First-principles data

DFT (r2SCAN) gives FeNiAs (Pm) (remark: metallic, and in good metals electrons carry most of the heat) a ratio of bulk modulus to shear modulus of 2.67, a vl of 5.07 km/s, a transverse sound velocity of 2.54 km/s, a Debye velocity of 2.84 km/s, a TD of 361 K and a κ_min of 1.0 W m⁻¹ K⁻¹.

DFT (r2SCAN) gives Fe₂RuPt₉ (P4/mmm) a cell volume per atom of 15 A^3/atom.

DFT (r2SCAN) predicts that Zr₂Ir₃Si₄ (Cmce) has a mass per unit volume of 10.6 g/cm3.

hybrid DFT (HSE06) gives HgFeCl₂ (C2/m) a magnitude of the largest Fe magnetic moment within atomic spheres of 3.61 μB and a magnitude of the largest Cl magnetic moment within atomic spheres of 0.10 μB.